Calculated properties

TiCrN2 (Pmm2) was studied in SevenNet-l3i5 (machine-learned potential), where its mean atomic volume equals 8.9 Å³ per atom.
Within DFT-LDA, CsRbPtI6 (F-43m) (-2.4% biaxial strain in the (111) plane, other dimensions held) is found to have a computed energy band gap of 0.22 eV.
WZ AlAs (-3.6% uniaxial strain along [11-20]) was studied in RPBE, where its energy difference ΔE with respect to the unstrained lattice equals 10.65 meV/atom and its tension-positive uniaxial stress equals -4.002 GPa.
Within DFT (PBEsol), TiO2 (P3221) (+1.5% biaxial strain in the (0001) plane) is found to have an out-of-plane strain ε⊥ for the (0001) orientation of -1.997 %.
MgAl2SnO6 (P-3m1) (-3% biaxial strain in the (0001) plane) was studied in hybrid DFT (HSE06), where its computed energy band gap equals 1.59 eV.
HfWO5 (Cm) (+0.5% biaxial strain in the (100) plane) was studied in DFT (PBE), where its computed energy band gap equals 0.94 eV.
Within DFT (PBE), CoTe (P63/mmc) (+0.75% biaxial strain in the (0001) plane) is found to have a computed energy band gap of 0.00 eV.
Within DFT (PBEsol), ordered W0.75Mo0.25 (P2/m) (+1.5% shear strain between [001] and [010]) (remark: doubtful: the differences between the cells may be largely numerical noise or rounding) is found to have a mean density of states in a window of roughly ±0.2 eV centred on EF of 0.473 states/eV per atom and a Fermi-surface average of vF of 7.519 10⁵ m/s.
Within DFT (PBE), ordered W0.5Mo0.5O3 (P4/mmm) (at 10 GPa) is found to have a computed energy band gap of 0.00 eV.
cubic perovskite AgMgF3 was studied in HSE06@PBE, where its computed Eg (direct) equals 4.764 eV.
ZrTi2VSi4 (Pmm2) (on the lattice of TaTi2VSi4) was studied in DFT (PBEsol), where its ⟨dNN⟩ equals 2.548 Å and its average nearest-neighbor distance at the 12-coordinate Zr site equals 2.774 Å.
Within PBE+D3(BJ), ordered InTe0.25Se0.375S0.375 (P3m1) (+1.6% uniaxial strain along [1-100], other dimensions held) is found to have a ⟨dNN⟩ of 2.670 Å, a min. Se–1NN distance of 2.671 Å and a maximum first-shell bond length around selenium of 2.682 Å.